DFT results

Formula	System	Theory	Remark	Length of the hop over the barrier [Å]	Largest net move of an atom of the glass in the hop over the barrier [Å]	Barrier of that single hop from its shallower side (at coarser settings) [eV]	Barrier of that single hop from its deeper side (at coarser settings) [eV]
La$_{2}$Si$_{2}$O$_{7}$ in non-crystalline form	one Kr atom, at one supercell's bottleneck, with a closest Kr–O contact of 2.85 Å and its centre 1.67 Å from the nearest atom of the empty host	r2SCAN+rVV10	a learned potential made the glass; bonds of the glass change; a lower path may be missing; the top is approximate, as no saddle converged	1.0	1.6	0.32	0.36
BSG dielectric containing four boron atoms per 15 silicon atoms (represented by Si$_{30}$B$_{8}$O$_{72}$)	one triplet O2 molecule, at one cell's bottleneck, in a ring of 7 Si, 3 B and 10 O atoms, centred 2.49 Å from the nearest atom of the undisturbed glass, closest contact O to O 2.65 Å	r2SCAN+rVV10	the glass is a bond-switching model; the search can miss sites where the gas takes an electron or reacts	5.1	0.1	0.34	0.40